{"compound": "SrNiH6", "space_group": "R-3m", "method": "MACE-MPA-0+D3(BJ) (machine-learned potential)", "formation energy per atom [eV/atom]": -0.34}
{"compound": "Ge2PbS3", "space_group": "P-3m1, no. 164", "method": "DFT (LDA)", "formation energy per atom [eV/atom]": -0.50}
{"compound": "ZrSb2O6F2", "space_group": "P-3m1, no. 164", "method": "SevenNet-0+D3(BJ) (machine-learned potential)", "formation energy per atom [eV/atom]": -1.94}
{"compound": "HgSnZn2Te4", "space_group": "C2/m, no. 12", "method": "MS-PBEl", "remark": "doubtful: it includes the strain energy of another functional's geometry", "formation energy per atom [eV/atom]": -0.16}
{"compound": "ordered NiGe0.4Si0.6", "space_group": "P2/m, no. 10", "method": "r2SCAN+rVV10", "remark": "doubtful: it includes the strain energy of another functional's geometry", "formation energy per atom [eV/atom]": -0.19}
{"compound": "Ba4BiO6", "space_group": "R-3c, no. 167", "method": "DFT (r2SCAN)", "formation energy per atom [eV/atom]": -2.38}
{"compound": "V3Pd7", "space_group": "C2/m, no. 12", "system": "ferromagnetically ordered", "method": "DFT (LDA)", "remark": "doubtful: it includes the strain energy of another functional's geometry", "formation energy per atom [eV/atom]": -0.19}
{"compound": "NaClF6", "space_group": "R-3m, no. 166", "method": "DFT (r2SCAN)", "formation energy per atom [eV/atom]": -1.14}
{"compound": "TiWSi4", "space_group": "P4/nmm, no. 129", "method": "DFT-PBEsol", "formation energy per atom [eV/atom]": -0.48}
{"compound": "CuInSnS4", "space_group": "Imma", "method": "DFT (r2SCAN)", "formation energy per atom [eV/atom]": -0.60}
{"compound": "PtIrNi2Al4", "space_group": "Pmm2, no. 25", "method": "DFT (r2SCAN)", "formation energy per atom [eV/atom]": -0.85}
{"compound": "Sn3P4", "space_group": "P-43m, no. 215", "method": "PET-OMat-S (machine-learned potential)", "formation energy per atom [eV/atom]": 0.05}
{"compound": "ordered Hf0.75Zr0.25P", "space_group": "P3m1, no. 156", "method": "PET-OMAD-S (machine-learned potential)", "formation energy per atom [eV/atom]": -1.40}
{"compound": "Ga6N3PAs2", "space_group": "P3m1", "method": "PET-OMAD-S (machine-learned potential)", "formation energy per atom [eV/atom]": -0.17}
{"compound": "Cu2ZnSiS3Te", "space_group": "Amm2", "system": "Cm order with 42% unlike pairs", "method": "PET-OMat-S (machine-learned potential)", "formation energy per atom [eV/atom]": -0.42}
{"compound": "Sn2HfSiO6", "space_group": "R3, no. 146", "method": "rev-vdW-DF2", "formation energy per atom [eV/atom]": -2.47}
{"compound": "Fe3Pt4Ga", "space_group": "Pmmm", "method": "DFT (LDA)", "formation energy per atom [eV/atom]": -0.27}
{"compound": "MgSnCl6", "space_group": "R-3, no. 148", "method": "SevenNet-0 (machine-learned potential)", "formation energy per atom [eV/atom]": -1.29}
{"compound": "CoRuAg14", "space_group": "Cmmm, no. 65", "method": "hybrid DFT (HSE06)", "remark": "doubtful: it includes the strain energy of another functional's geometry", "formation energy per atom [eV/atom]": 0.16}
{"compound": "Ca6In2O", "space_group": "Fm-3m, no. 225", "method": "SevenNet-l3i5 (machine-learned potential)", "formation energy per atom [eV/atom]": -0.91}
{"compound": "Cs2InCl5", "space_group": "P4/mmm, no. 123", "method": "AM05", "remark": "doubtful: it includes the strain energy of another functional's geometry", "formation energy per atom [eV/atom]": -1.58}
{"compound": "NbMnGaC", "space_group": "P-6m2, no. 187", "method": "WC", "remark": "doubtful: it includes the strain energy of another functional's geometry", "formation energy per atom [eV/atom]": -0.35}
{"compound": "Hf3Sn2S3Se7", "space_group": "P3m1, no. 156", "method": "MS0", "remark": "doubtful: it includes the strain energy of another functional's geometry", "formation energy per atom [eV/atom]": -1.03}
{"compound": "ordered Mg0.5Cd0.5H2F4", "space_group": "F222, no. 22", "method": "SevenNet-0+D3(BJ) (machine-learned potential)", "formation energy per atom [eV/atom]": -2.14}